When As1 Hf2 Rb1 S3 (Cm) is calculated with r2SCAN+rVV10, the volume is 27.0 Å³ per atom.
When Al1 Te5 Tl2 Zn1 (Imm2) is calculated with r2SCAN+rVV10, the net magnetic moment is 0.00 μB per atom.
When B1 C4 K1 N4 (I4_1/a) (gap: G0W0) is calculated with the Bethe-Salpeter equation (on r2SCAN's bands), the binding energy of the lowest singlet exciton by the Bethe-Salpeter equation is 3.592 eV, the separation of the lowest singlet from the first that isn't dark is 478 meV and the height of the lowest singlet exciton above the lowest triplet is 1317.3 meV.
When Li1 Pt2 Zn1 (R3m) is calculated with r2SCAN, the volume is 14.2 Å³ per atom.
When LuCBr (C2/m) is calculated with r2SCAN+rVV10, the volume is 20.0 Å³ per atom.
When K3 Se4 Ta1 (I-43m) is calculated with r2SCAN, the calculated Kane energy of the transition across the least direct gap is 1.48 eV.
When PbGeS2 (Pmc21) is calculated with r2SCAN+rVV10, the formation energy is -0.48 eV per atom.
We ran optB86b-vdW on Sb2TeSe2 (R3m) and found that its net magnetic moment is 0.00 μB per atom.